Calculated properties

Q: What does r2SCAN+rVV10 give for an isolated slab with 8 metal-atom layers built from bulk P21/c ZrO2 in the (011) orientation (at +1.5% biaxial strain, bare) (remark: not checked against measurements)?
A: The separation of cation layers 1 and 2 (layer 1 outermost, mean of the two faces) is 1.223 Å, the separation of cation layers 2 and 3 (layer 1 outermost, mean of the two faces) is 2.296 Å, the separation of cation layers 3 and 4 (layer 1 outermost, mean of the two faces) is 1.456 Å and the separation of cation layers 4 and 5 (layer 1 outermost, mean of the two faces) is 2.188 Å.

Q: What does r2SCAN+rVV10 give for a vacuum-separated HfO2 (001) slab containing 8 cation planes and constructed from the nonpolar orthorhombic structure (space group Pbcn) (indexed on a 4.9 × 5.7 × 5.2 Å cell, bare) (remark: not checked against measurements)?
A: The separation of cation layers 1 and 2 (layer 1 outermost, mean of the two faces) is 2.562 Å, the separation of cation layers 2 and 3 (layer 1 outermost, mean of the two faces) is 2.627 Å, the separation of cation layers 3 and 4 (layer 1 outermost, mean of the two faces) is 2.591 Å and the separation of cation layers 4 and 5 (layer 1 outermost, mean of the two faces) is 2.614 Å.

Task: estimate the r2SCAN+rVV10 result for a free-standing (111) film of 2 cation layers cut from non-polar orthorhombic (Pbcn) Hf0.5Zr0.5O2 (indexed on a 4.9 × 5.7 × 5.2 Å cell, Hf and Zr in alternate planes, bare) (remark: not checked against measurements; the film left that phase as it relaxed, and what it became depends on the search).
Answer: separation of cation layers 1 and 2 (layer 1 outermost, mean of the two faces) 2.808 Å